[r²SCAN+rVV10] hexagonal SrIrPH [#187]: average volume per atom = 15.5 Å³/atom